Simulation summary

gaseous Al(EtCp)Me2, name: (ethylcyclopentadienyl)dimethylaluminium / PBE0-D3(BJ)//ωB97X-D3(BJ) (remark: not checked against measurements; the ion is at best metastable) / adiabatic electron affinity (the anion is rearranged): 0.03 eV / anion vertical detachment energy (the anion is rearranged): 1.15 eV
gaseous H2SO4, name: sulfuric acid / r2SCAN-D4//ωB97X-D3(BJ) (remark: not checked against measurements) / adiabatic electron affinity (the anion is in loosely held pieces): 1.97 eV / anion vertical detachment energy (the anion is in loosely held pieces): 3.99 eV
gaseous Te(vinyl)2, name: divinyltellurium / r2SCAN-D4//ωB97X-D3(BJ) (remark: not checked against measurements; the ion is at best metastable) / adiabatic electron affinity: -0.12 eV / anion vertical detachment energy: 1.21 eV
gaseous AlH3(OH2), name: aquatrihydridoaluminium / B2GP-PLYP-D3(BJ)//ωB97X-D3(BJ) (remark: not checked against measurements; the ion is at best metastable; a dipole-bound anion wouldn't show in this basis) / adiabatic electron affinity (the anion is in loosely held pieces): -0.08 eV
gaseous Ru(acac)(CO), name: (acetylacetonato)(carbonyl)ruthenium / r2SCAN-D4//ωB97X-D3(BJ) (remark: not checked against measurements; a ground state's spin is unsure) / adiabatic electron affinity: 1.30 eV
gaseous GeH3F, name: fluorogermane / PBE0-D3(BJ)//ωB97X-D3(BJ) (remark: not checked against measurements; the ion is at best metastable) / adiabatic electron affinity: -0.33 eV / anion vertical detachment energy: 1.50 eV
gaseous SiF2BrI, name: bromodifluoroiodosilane / PBE0-D3(BJ)//ωB97X-D3(BJ) (remark: not checked against measurements) / adiabatic electron affinity: 1.25 eV / anion vertical detachment energy: 2.84 eV
gaseous Se(SiMe3)2, name: bis(trimethylsilyl)selenium / PBE0-D3(BJ)//ωB97X-D3(BJ) (remark: not checked against measurements; the ion is at best metastable) / adiabatic electron affinity: -0.62 eV / anion vertical detachment energy: 1.57 eV
gaseous TeOBr, name: bromooxotellurium / B2GP-PLYP-D3(BJ)//ωB97X-D3(BJ) (remark: not checked against measurements; a ground state's spin is unsure) / adiabatic electron affinity: 2.29 eV / anion vertical detachment energy: 2.41 eV
gaseous AlMe3(OH2), name: aquatrimethylaluminium / B2GP-PLYP-D3(BJ)//ωB97X-D3(BJ) (remark: not checked against measurements; more diffuse functions might bind the anion more) / adiabatic electron affinity: 0.19 eV / anion vertical detachment energy: 0.25 eV
gaseous ZnEt2(thf), name: diethyl(tetrahydrofuran)zinc / ωB97M-V//ωB97X-D3(BJ) (remark: not checked against measurements; the ion is at best metastable; a dipole-bound anion wouldn't show in this basis) / adiabatic electron affinity (the anion is in loosely held pieces): -0.56 eV
gaseous RuI4, name: ruthenium tetraiodide / B2GP-PLYP-D3(BJ)//ωB97X-D3(BJ) (remark: not checked against measurements; a ground state's spin is unsure) / adiabatic electron affinity: 3.02 eV